Calculated properties

crystal	system	functional	remark	ΔγGB (specific resistance change from the clean GB) [fΩ m²]	AR [fΩ m²]	average electron reflection coefficient [%]	area-normalized Landauer conductance [×10¹⁵ S/m²]
fcc Ir Σ9 (221)[1-10] symmetrical tilt grain boundary containing Ru	substituted for Ir, areal solute concentration 1.13 atoms/nm²	PBEsol + Landauer transport	the same calculation in r2SCAN missed its lab check on pure metals' clean boundaries; may not be converged	0.009	0.619	55.0	0.8890